Calculated properties

| compound | symmetry | system | method | remark | result |
|---|---|---|---|---|---|
| ytterbium copper antimonide YbCuSb | P63/mmc | neutral ytterbium monovacancy (VYb), 24-atom supercell | PBEsol | doubtful | mean density of states in a window of roughly ±0.4 eV centred on EF 4.562 states/eV per atom |
| Co-Cu-Sn compound CoCuSn2 | P-6m2 | (11-20) facet, 4.0 Å slab | HSE06 | - | computed band gap 0.0 eV |
| indium gallium antimonide In5Ga2Sb7 | F222 | - | LDA | doubtful: it includes the strain energy of another functional's geometry | E_f 0.0 eV atom⁻¹ |
| Ru-Pt-Ni-Al compound Ru2Pt2NiAl5 | P4/mmm | (110) facet, 8.6 Å slab | PBEsol | - | surface energy per unit area 1.8 J/m^2 |
| chalcopyrite CuBS2 | - | nickel-on-copper substitution (NiCu), substituted fraction x = 1/8 | TM | doubtful: it includes the strain energy of another functional's geometry | substitutional energy 0.3 eV |
| Ga2AlN2As | Pm | neutral Al-on-Ga antisite (site 3 of 4), 24-atom cell | r2SCAN | - | mean density of states in a window of roughly ±0.4 eV centred on EF 0.065 states/eV per atom |
| Co3PtNi3 | P63/m | (0001) surface, 6.1 Å film | HSE06 | - | magnetic moment 1.4 μB per atom |
| Ca2ZrO4 | Pbam | (010) surface, 9.8 Å film | HSE06 | - | mean NN distance 2.129 Å; film thickness measured between the outermost atomic centers 8.480 Å; minimum nearest-neighbour distance 2.032 Å |
| magnesium hafnium carbide MgHf2C | R-3m | nitrogen-on-carbon substitution (NC), substituted fraction x = 1/13 | rev-vdW-DF2 | doubtful: it includes the strain energy of another functional's geometry | substitutional energy -1.9 eV |
| NbSi2C3 | Imm2 | (010) surface, 9.7 Å film | r2SCAN | - | mean NN distance 1.871 Å; film thickness measured between the outermost atomic centers 8.277 Å; minimum nearest-neighbour distance 1.769 Å |
| La2AsBi(10-10) surface | R-3m | 7.7 Å slab | HSE06 | - | mean density of states in a window of roughly ±0.2 eV centred on EF 0.184 states/eV per atom |
| HgTlF6 | P-1 | - | SOGGA | doubtful: it includes the strain energy of another functional's geometry | E_f -1.4 eV atom⁻¹ |